DFT results

Compound & Space group & Theory & Remark & Result \\
\hline
NbPt$_{3}$ & I4/mmm & r2SCAN & - & density 18.01 g/cm³; energy above competing phases 15 meV/atom; cohesive energy 6.58 eV/atom; states at Fermi level 0.49 per eV per atom \\
NbSi$_{15}$B$_{8}$P$_{8}$ (111) & C2 & r2SCAN & perhaps lowered by a distortion & surface energy 1.49 J/m² \\